Computed values

Within r2SCAN+U, sodium manganese oxide (Na2Mn3O7) (space group P-1, no. 2) is found to have a mean Bader atomic volume of sodium of 8.8 Å³, a mean Bader atomic volume of manganese of 6.7 Å³ and a mean Bader atomic volume of oxygen of 14.2 Å³.

Within hybrid DFT (HSE06), TcSe2O6 (space group P2_1/c, no. 14) is found to have a calculated minimum direct band gap of 3.07 eV.

lanthanum oxyhydride (space group P4/nmm, no. 129) was studied in DFT (r2SCAN), where its Pugh ratio (K/G) equals 1.88, its vl equals 5.59 km/s, its transverse acoustic velocity equals 3.12 km/s, its Debye-averaged speed of sound equals 3.47 km/s, its Debye temperature θD equals 414 K and its theoretical minimum κL equals 1.1 W/m·K.

ruthenium germanide (Ru2Ge3) (space group P-4c2, no. 116) was studied in DFT (r2SCAN), where its calculated Eg equals 0.46 eV. Experimentally, Ru2Ge3 (P-4c2) has a band gap of 0.34 eV (tetragonal high-temperature phase, high-temperature phase, gap derived from resistivity, resistivity vs temperature).

MnV4S8 (space group P63/mmc) was studied in DFT (r2SCAN), where its calculated Eg equals 0.20 eV.

Ta4Ru5In (space group P4/mmm) was studied in DFT (r2SCAN), where its total spin moment M_spin with spin–orbit coupling (SOC) equals 1.54 μB per formula unit.

barium copper silicide (BaCu2Si) (space group R3m, no. 160) was studied in hybrid DFT (HSE06), where its calculated Eg equals 0.00 eV.

Within DFT (r2SCAN), the Fe-Co compound Fe4Co (space group Fmmm, no. 69) is found to have a bare intraband plasma frequency ħω_p of 6.42 eV, a minimum unscreened plasma energy over polarizations of 6.24 eV, a lowest plasmon energy of 7.07 eV, a localised surface plasmon Q factor (−ε1/ε2) for 633 nm light of 0.15, an αs (opaque sample) of 37 % and a luminous transmittance T_lum for a 10 nm thin film of 25 %.

zinc metatitanate (space group P-1, no. 2) was studied in hybrid DFT (HSE06), where its calculated minimum direct band gap equals 5.03 eV and its calculated energy gap including spin-orbit interaction equals 4.99 eV. Experiment gives ZnTiO3 (R-3) a band gap of 3.1 eV.

copper gold sulfide (Cu3AuS2) (space group R-3m, no. 166) was studied in DFT (r2SCAN), where its closest Cu–S contact distance equals 2.12 Å and its closest Au–S contact distance equals 2.30 Å.

Within DFT (r2SCAN), zirconium silicon sulfide (space group P4/nmm, no. 129) is found to have a DOS at EF of 0.12 per eV per atom.

indium gallium fluoride (In5GaF8) (space group I-4, no. 82) was studied in DFT (r2SCAN), where its closest Ga–F contact distance equals 1.78 Å and its closest In–F contact distance equals 2.35 Å.